First-principles data

We ran r²SCAN on Rb2H(BH4) (space group Imm2) and found that its average Bader charge of Rb is 0.83 e, its average Bader charge of B is 1.80 e and its average Bader charge of H is -0.69 e. When CaCoAgGe (space group P4/nmm) is calculated with r²SCAN, the average Bader charge of Ca is 1.39 e, the average Bader charge of Co is -0.26 e, the average Bader charge of Ag is -0.44 e and the average Bader charge of Ge is -0.69 e. We ran r²SCAN on Zr2TiNbN (space group P4/mmm) and found that its average Bader charge of Zr is 1.08 e, its average Bader charge of Ti is 0.98 e, its average Bader charge of Nb is -1.16 e and its average Bader charge of N is -1.98 e. We ran r²SCAN on Mg14MnZn (space group P-6m2) and found that its average Bader charge of Mg is 0.60 e, its average Bader charge of Mn is -4.14 e and its average Bader charge of Zn is -2.49 e. We ran r2SCAN+rVV10 on CaCuScTe3 (space group P21/m) and found that its average Bader charge of Ca is 1.47 e, its average Bader charge of Cu is 0.13 e, its average Bader charge of Sc is 1.69 e and its average Bader charge of Te is -1.10 e. When YScHf2N4 (space group Imma) is calculated with r²SCAN, the average Bader charge of Y is 1.81 e, the average Bader charge of Sc is 1.75 e, the average Bader charge of Hf is 2.17 e and the average Bader charge of N is -1.98 e. We ran r²SCAN on RhGe4P4 (space group P1) and found that its average Bader charge of Rh is -0.20 e, its average Bader charge of Ge is 0.59 e and its average Bader charge of P is -0.54 e. When Sr2ScAsO6 (space group Fm-3m) is calculated with r²SCAN, the average Bader charge of Sr is 1.63 e, the average Bader charge of Sc is 2.08 e, the average Bader charge of As is 2.91 e and the average Bader charge of O is -1.37 e. We ran r²SCAN on Rb4K3F8 (space group C2/m) and found that its average Bader charge of Rb is 0.89 e, its average Bader charge of K is 0.89 e and its average Bader charge of F is -0.78 e. When Cs2Cr2O7 (space group C2/c) is calculated with r²SCAN, the average Bader charge of Cs is 0.92 e, the average Bader charge of Cr is 2.17 e and the average Bader charge of O is -0.89 e. We ran r²SCAN on Lu2TiO5 (space group C2/c) and found that its average Bader charge of Lu is 2.19 e, its average Bader charge of Ti is 2.37 e and its average Bader charge of O is -1.35 e. When Ag3Sc3ZrS8 (space group R-3m) is calculated with r²SCAN, the average Bader charge of Ag is 0.54 e, the average Bader charge of Sc is 1.87 e, the average Bader charge of Zr is 2.23 e and the average Bader charge of S is -1.19 e.